First-principles data

Calculations on a-Ga25In15Se60 (at.%) with r2SCAN (remark: a learned potential made the glass) yield a static dielectric constant of 14.5.
With r2SCAN, we obtain for a-(Lu2O3)0.424(Ta2O5)0.271(HfO2)0.305 (remark: a learned potential made the glass) a static dielectric constant of 16.5.
Calculations on amorphous Si$_{0.48}$B$_{0.27}$Ca$_{0.25}$O$_{1.615}$ with r2SCAN (remark: a learned potential made the glass) yield a static dielectric constant of 6.10.
With r2SCAN, we obtain for a-(TiO2)0.872(SiO2)0.103(Nb2O5)0.026 (remark: a learned potential made the glass) a static dielectric constant of 26.4.
With r2SCAN, we obtain for a-Ge14Se36S50 (at.%) (remark: a learned potential made the glass) a static dielectric constant of 6.30.
Calculations on a-(ZnO)0.485(GeO2)0.247(SnO2)0.237(In2O3)0.031 with r2SCAN (remark: a learned potential made the glass) yield a static dielectric constant of 12.8.
With r2SCAN, we obtain for amorphous Al$_{0.65}$Ta$_{0.29}$Hf$_{0.06}$O$_{1.82}$ (remark: a learned potential made the glass) a static dielectric constant of 12.0.
With r2SCAN, we obtain for a-(TiO2)0.86(SiO2)0.14 (remark: a learned potential made the glass) a static dielectric constant of 24.7.
With r2SCAN, we obtain for amorphous Si82Na10B8 oxide (remark: a learned potential made the glass) a static dielectric constant of 4.45.
Calculations on a-Si0.65B0.35O0.73N0.73 with r2SCAN (remark: a learned potential made the glass) yield a static dielectric constant of 5.35.
Calculations on a-(SiO2)0.71(K2O)0.194(Na2O)0.097 with r2SCAN (remark: a learned potential made the glass) yield a static dielectric constant of 6.16.
With r2SCAN, we obtain for a-Ge22Te28Se50 (at.%) (remark: a learned potential made the glass) a static dielectric constant of 11.8.
Calculations on a-Si0.7B0.21Al0.09O0.411N0.959 with r2SCAN (remark: a learned potential made the glass) yield a static dielectric constant of 6.70.
Calculations on amorphous Si56B44 oxide with r2SCAN (remark: a learned potential made the glass) yield a static dielectric constant of 3.72.
Calculations on a-Se50S40Ge10 with r2SCAN (remark: a learned potential made the glass) yield a static dielectric constant of 6.07.
With r2SCAN, we obtain for a-Ga15Ag10Si25S50 (at.%) (remark: a learned potential made the glass) a static dielectric constant of 10.7.
With r2SCAN, we obtain for a-(SiO2)0.701(Al2O3)0.299 (remark: a learned potential made the glass) a static dielectric constant of 5.62.
Calculations on amorphous H50C30Si12O8 at 2.108 g/cm³ with r2SCAN (remark: a learned potential made the glass) yield a static dielectric constant of 5.08.
With r2SCAN, we obtain for a-(SiO2)0.734(Na2O)0.158(B2O3)0.108 (remark: a learned potential made the glass) a static dielectric constant of 4.85.
Calculations on amorphous Si75Sr15Al10 oxynitride with 49% N with r2SCAN (remark: a learned potential made the glass) yield a static dielectric constant of 7.78.
Calculations on a-Si0.58Ca0.37Al0.05O0.737N0.579 with r2SCAN (remark: a learned potential made the glass) yield a static dielectric constant of 10.6.
With r2SCAN, we obtain for a-Si0.68Al0.19Zr0.13O0.586N0.879 (remark: a learned potential made the glass) a static dielectric constant of 8.94.
Calculations on amorphous Ta50Ti44Bi6 oxide with r2SCAN (remark: a learned potential made the glass) yield a static dielectric constant of 22.0.
Calculations on a-ZnO–In2O3 (81 mol% ZnO, 19 mol% In2O3) with r2SCAN (remark: a learned potential made the glass) yield a static dielectric constant of 13.8.
With r2SCAN, we obtain for a-(La2O3)0.333(HfO2)0.373(PbO)0.293 (remark: a learned potential made the glass) a static dielectric constant of 24.6.
With r2SCAN, we obtain for amorphous Ag24Ge24S52 (remark: a learned potential made the glass) a static dielectric constant of 12.7.
Calculations on a-(ZnO)0.6(GeO2)0.23(HfO2)0.17 with r2SCAN (remark: a learned potential made the glass) yield a static dielectric constant of 13.2.
With r2SCAN, we obtain for a-Ge24Sb20Te30Se26 (at.%) (remark: a learned potential made the glass) a static dielectric constant of 26.9.
With r2SCAN, we obtain for a-Ge8Sb35Te10Se47 (at.%) (remark: a learned potential made the glass) a static dielectric constant of 22.4.
With r2SCAN, we obtain for a-Si0.86Ca0.14O1.24N0.413 (remark: a learned potential made the glass) a static dielectric constant of 6.16.
With r2SCAN, we obtain for a-Si31Se26S43 (at.%) (remark: a learned potential made the glass) a static dielectric constant of 5.45.
Calculations on a-Sb50Se45S5 (at.%) with r2SCAN (remark: a learned potential made the glass) yield a static dielectric constant of 30.3.